Simulation summary

Fe3Pt2Ni [C2/m] / GAM / density of states within about 0.2 eV of the Fermi energy: 0.704 states/eV per atom / spin polarisation of the electronic states near the Fermi level: -59.66 % / largest atomic spin magnetic moment: 2.995 μB
Ir2PdSi2 [P4/mbm], (100) surface, 17.5 Å film / LDA / density of states within about 0.2 eV of the Fermi energy: 0.422 states/eV per atom
TiNiAl2 [Cmcm] / LDA / density of states within about 0.2 eV of the Fermi energy: 0.597 states/eV per atom
iron niobium germanide (FeNbGe₂) [P4/nmm], (1 0 0) slab, 7.2-Å-thick slab / GGA-PBEsol / density of states within about 0.2 eV of the Fermi energy: 0.741 states/eV per atom / spin polarisation of the electronic states near the Fermi level: -5.69 % / largest atomic spin magnetic moment: 2.010 μB
scandium niobium carbide (ScNbC₂) [P6₃/mmc], (11-20) slab, 8.0-Å-thick slab / BLYP / density of states within about 0.2 eV of the Fermi energy: 0.513 states/eV per atom
La-Au compound La₂Au [Pnma], (0 0 1) slab, 9.4-Å-thick slab / r²SCAN / density of states within about 0.2 eV of the Fermi energy: 1.185 states/eV per atom
zirconium telluride (Zr₅Te₄) [I4/m] / r²SCAN / density of states within about 0.2 eV of the Fermi energy: 0.593 states/eV per atom
Sc-Zr-In compound Sc₅ZrIn₄ [P4/mmm] / GGA-PBEsol / density of states within about 0.2 eV of the Fermi energy: 0.874 states/eV per atom
W-Mo compound W₈Mo [I4/mmm], (1 1 0) slab, 20.0-Å-thick slab / r2SCAN+SOC / density of states within about 0.2 eV of the Fermi energy: 0.502 states/eV per atom
Nb-Ru-Rh-Al compound NbRu₂RhAl₂ [P4mm], (1 1 0) slab, 4.3-Å-thick slab / GGA-PBEsol / density of states within about 0.2 eV of the Fermi energy: 0.982 states/eV per atom
yttrium copper arsenide (YCu₂As₂) [P-3m1] / N12 / density of states within about 0.2 eV of the Fermi energy: 0.446 states/eV per atom
Pd-Cu compound PdCu₄ [C2/m], (0 1 0) slab, 5.5-Å-thick slab / GGA-PBEsol (remark: doubtful) / density of states within about 0.2 eV of the Fermi energy: 0.415 states/eV per atom
LaYZn2In2 [P-3m1], (11-20) surface, 7.0 Å film / GGA-PBEsol / density of states within about 0.2 eV of the Fermi energy: 0.998 states/eV per atom
Ti-Cu compound TiCu₈ [I4/mmm], (1 1 0) slab, 10.9-Å-thick slab / HSE / density of states within about 0.2 eV of the Fermi energy: 0.505 states/eV per atom
PdTaF6 [C2/m], sheet, 2 layers / HSE06+D3(BJ) / density of states within about 0.2 eV of the Fermi energy: 0.555 states/eV per atom
tantalum iron germanide (TaFeGe) [Pnma], (0 1 0) slab, 5.7-Å-thick slab / GGA-PBEsol / density of states within about 0.2 eV of the Fermi energy: 0.708 states/eV per atom
HfAu2Zn, (110) film, about 9 Å thick, with Sc for the outermost Hf / r²SCAN (remark: doubtful) / density of states within about 0.2 eV of the Fermi energy: 0.553 states/eV per atom
V-Co compound V₅Co [Cmmm] / vdW-DF3-opt2 / density of states within about 0.2 eV of the Fermi energy: 0.967 states/eV per atom
zirconium rhodium antimonide (ZrRh₈Sb₂) [Immm], (0 0 1) slab, 18.2-Å-thick slab / SG4 / density of states within about 0.2 eV of the Fermi energy: 0.975 states/eV per atom
zirconium iron antimonide (ZrFeSb) [P6₃mc], (11-20) slab, 6.5-Å-thick slab / r²SCAN / density of states within about 0.2 eV of the Fermi energy: 0.490 states/eV per atom / spin polarisation of the electronic states near the Fermi level: 5.93 % / largest atomic spin magnetic moment: 2.891 μB
Hf₃NbCN₂ [I4mm] / BEEF-vdW / density of states within about 0.2 eV of the Fermi energy: 0.379 states/eV per atom
vanadium nitride (V₄N₃), slab model of the (100) surface, ≈8 Å thick, V → Cr substitution at the outermost V sites / r²SCAN (remark: doubtful) / density of states within about 0.2 eV of the Fermi energy: 0.492 states/eV per atom / spin polarisation of the electronic states near the Fermi level: 2.99 % / largest atomic spin magnetic moment: 2.612 μB
Nb2O3 [C2/c], (001) surface, 9.2 Å film / HSE / density of states within about 0.2 eV of the Fermi energy: 0.439 states/eV per atom
Rh-Pt compound RhPt [R-3m], (10-11) slab, 9.4-Å-thick slab / r2SCAN+SOC / density of states within about 0.2 eV of the Fermi energy: 1.625 states/eV per atom
Fe4Al3Si [P4/mmm], (110) surface, 6.0 Å film / GGA-PBEsol / density of states within about 0.2 eV of the Fermi energy: 1.187 states/eV per atom / spin polarisation of the electronic states near the Fermi level: -60.44 % / largest atomic spin magnetic moment: 1.798 μB
Ca-Pt-Zn compound CaPtZn₃ [Cmcm], (1 1 0) slab, 20.5-Å-thick slab / SOGGA / density of states within about 0.2 eV of the Fermi energy: 0.396 states/eV per atom
Sr-Mg-Ti-Pt compound SrMgTiPt₂ [I-4m2], (1 0 0) slab, 8.5-Å-thick slab / r²SCAN / density of states within about 0.2 eV of the Fermi energy: 1.024 states/eV per atom
VIr3 [Pm-3m] / r2SCAN+SOC / density of states within about 0.2 eV of the Fermi energy: 0.506 states/eV per atom / ⟨v_F⟩: 4.809 10⁵ m/s
hafnium ruthenium carbide (Hf₂Ru₆C) [Fm-3m], (1 1 1) slab, 4.6-Å-thick slab / r²SCAN / density of states within about 0.2 eV of the Fermi energy: 1.427 states/eV per atom
Ca-Zr-Zn compound CaZr₄Zn₅ [P4/mmm] / r2SCAN+SOC / density of states within about 0.2 eV of the Fermi energy: 0.352 states/eV per atom
Fe-Ni compound Fe₇Ni₂, slab model of the (0001) surface, approximately 7 Å thick, {111} in cubic notation, with ruthenium replacing the outermost iron / HISS / density of states within about 0.2 eV of the Fermi energy: 0.214 states/eV per atom / spin polarisation of the electronic states near the Fermi level: 1.23 % / largest atomic spin magnetic moment: 3.318 μB
CrP2 [C2/m], (100) surface, 7.1 Å film / MS1 / density of states within about 0.2 eV of the Fermi energy: 0.339 states/eV per atom